DFT results

| Formula | Case | Theory | Remark | Quadrupole coupling C_Q of ⁶⁷Zn [MHz] |
|---|---|---|---|---|
| amorphous InGaZnO4 | Zn atom (bonded to 4 O; 2.51 Å from the defect) at interstitial H (charge +1; as a hydroxyl; nearest metals Zn at 2.3 Å, Zn at 2.4 Å, Zn at 2.5 Å, In at 2.5 Å and In at 2.7 Å) | HSE06 on r2SCAN geometries | such values missed their lab check; a learned potential made the glass; the sign means little, as η is near 1 | 16.2 |